* CuZnGa2 (Cmcm), -1% biaxial strain in the (010) plane: MS0 density of states within about 0.2 eV of the Fermi level 0.235 states/eV per atom